DFT results

[r2SCAN+U] Ba₂NiPtO₆ (P-3m1): nearest neighbours (Ni–O) = 1.88 Å, nearest neighbours (Pt–O) = 2.02 Å, nearest neighbours (Ba–O) = 2.84 Å